## HfNbGeC (P-3m1)
r2SCAN results
average volume of hafnium atoms by Bader partitioning: 12.9 Å^3
average volume of niobium atoms by Bader partitioning: 13.2 Å^3
average volume of germanium atoms by Bader partitioning: 21.5 Å^3
average volume of carbon atoms by Bader partitioning: 12.7 Å^3

## ZrPd2Zn2 (C2/m)
r2SCAN results
average volume of zirconium atoms by Bader partitioning: 13.5 Å^3
average volume of palladium atoms by Bader partitioning: 18.6 Å^3
average volume of zinc atoms by Bader partitioning: 13.8 Å^3

## BaSr2CrF8 (P-1)
r²SCAN+U results
average volume of barium atoms by Bader partitioning: 23.4 Å^3
average volume of strontium atoms by Bader partitioning: 16.8 Å^3
average volume of chromium atoms by Bader partitioning: 12.8 Å^3
average volume of fluorine atoms by Bader partitioning: 15.8 Å^3

## ZrRh5Ga4 (P4/mmm)
r2SCAN results
average volume of zirconium atoms by Bader partitioning: 13.5 Å^3
average volume of rhodium atoms by Bader partitioning: 17.2 Å^3
average volume of gallium atoms by Bader partitioning: 10.9 Å^3

## Rb2AgTaTe4 (Fddd)
r²SCAN+rVV10 results
average volume of rubidium atoms by Bader partitioning: 30.5 Å^3
average volume of silver atoms by Bader partitioning: 24.1 Å^3
average volume of tantalum atoms by Bader partitioning: 18.4 Å^3
average volume of tellurium atoms by Bader partitioning: 49.1 Å^3

## Ca2PtAg (P2_1/m)
r2SCAN results
average volume of calcium atoms by Bader partitioning: 14.7 Å^3
average volume of platinum atoms by Bader partitioning: 36.5 Å^3
average volume of silver atoms by Bader partitioning: 31.6 Å^3

## RhAgSn4 (I4/mcm)
r2SCAN results
average volume of rhodium atoms by Bader partitioning: 19.2 Å^3
average volume of silver atoms by Bader partitioning: 19.2 Å^3
average volume of tin atoms by Bader partitioning: 23.0 Å^3

## La3MgIn (Cmcm)
r2SCAN results
average volume of lanthanum atoms by Bader partitioning: 32.0 Å^3
average volume of magnesium atoms by Bader partitioning: 26.7 Å^3
average volume of indium atoms by Bader partitioning: 41.1 Å^3